Computed values

[PET-MAD corrected by r2SCAN+D4] monoclinic SbOBr (antimonyl bromide) (C2/m), temperature: 800: mean αL (300–800 K) from MD with a DFT-corrected interatomic potential = 26.5 10⁻⁶/K, axial CTE anisotropy α_max − α_min (300–800 K, MD with a DFT-corrected potential) = 15.8 10⁻⁶/K